First-principles data

With HSE06, we obtain for Ni4In3Sn3 in No. 13 (periodic 2/2 multilayer) an enthalpy of formation of -0.2 eV/atom.

Calculations on ordered RbSr0.5Ca0.5As in No. 115 with r²SCAN yield a lattice parameter along the a axis of 5.303 angstrom, a c of 7.986 angstrom, a ρ of 3.316 g/cm3, an avg. NN distance r_NN of 3.189 angstrom and an average distance between As and its 4 nearest neighbours of 3.050 angstrom.

With HSE06, we obtain for Ti6AgAu in F4132 (2 + 2 superlattice) a calculated electronic band gap of 0.0 eV.

Calculations on LaRuIrAsSi in No. 99 (periodic 1/1 multilayer) with HSE06 (remark: doubtful: it includes the strain energy of another functional's geometry) yield an enthalpy of formation of -1.1 eV/atom.

Calculations on AlSbGa2Se4Te2 in No. 160 (periodic 1/1 multilayer) with rev-vdW-DF2 yield an average volume per atom of 27 Å3/atom.

With r2SCAN+D3(BJ), we obtain for NbMoS4 in No. 166 (periodic 2/2 multilayer) an enthalpy of formation of -1.0 eV/atom.

With r²SCAN, we obtain for Mo2NiPt in No. 10 (periodic 2/2 multilayer) a ρ of 13.11 g/cm3, an avg. NN distance r_NN of 2.622 angstrom, a lattice parameter along the a axis of 4.829 angstrom, a cell parameter along the b axis of 2.686 angstrom, a c of 8.705 angstrom and a cell angle beta (conventional cell) of 90.69 °.

With MACE-MPA-0 (machine-learned potential), we obtain for Mg2PdAl in No. 194 an enthalpy of formation of -0.5 eV/atom.